Computed values

With DD-PBE0 on HSE06 geometries, we obtain for N on O's site next to N on O's site in HfO2 (Pca21) (charge +3, spin 1/2, on the O site with 3 Hf at a mean 2.10 Å and the O site with 4 Hf at a mean 2.18 Å, about C1 symmetry, nucleus: O with 3 Hf at 1.96 to 2.12 Å, 3.06 Å from the atom with the most spin) (remark: the electron may be partly the host's own; the sign means little, as η is near 1) an eQV_zz/h at the ¹⁷O nucleus of -1.20 MHz.
With HSE, we obtain for the Cl_O-Ga_Al complex in alpha-aluminum(III) oxide (charge 0, spin 1/2, about C1 symmetry, nucleus: O with 3 Al at 1.81 to 1.90 Å and 1 Ga at 2.03 Å, 2.03 Å from the atom with the most spin) (remark: this charge is never the stable one; the sign means little, as η is near 1) an eQV_zz/h at the ¹⁷O nucleus of -1.48 MHz and a nuclear quadrupole coupling asymmetry η of 0.98.
With r2SCAN on HSE06 geometries, we obtain for the Y_Hf-H_i complex in ordered Hf0.5Zr0.5O2 (Pc) (polar orthorhombic phase, Hf and Zr in alternate (001) planes, charge -1, spin 1/2, about C1 symmetry, nucleus: O with 1 H at 1.02 Å, 1 Hf at 2.11 Å, 1 Zr at 2.24 Å and 1 Y at 2.38 Å, 3.44 Å from the atom with the most spin) (remark: this charge is never the stable one) an eQV_zz/h at the ¹⁷O nucleus of -6.34 MHz and a site spin magnetisation (Voronoi-cell integration) of 0.073 electrons.